{"compound": "SiO2 with the ATS framework at 270 K and 2 bar", "system": "20% Xe in Kr, desorption at 0.02 bar", "method": "VASP (PBE-D3)", "uptake difference q_ads − q_des [mmol/g]": 1.16, "fraction desorbed [%]": 50.3}